Within r²SCAN, Mg6In2Sn (space group P42/mnm) (remark: metallic, and in good metals electrons carry most of the heat) is found to have a Pugh's ratio B/G of 2.58, a longitudinal speed of sound of 4.14 km s⁻¹, a shear sound velocity of 2.09 km s⁻¹, a mean sound velocity v_m of 2.35 km s⁻¹, a Debye temperature T_D of 246 K and a κ_min of 0.58 W/(m K).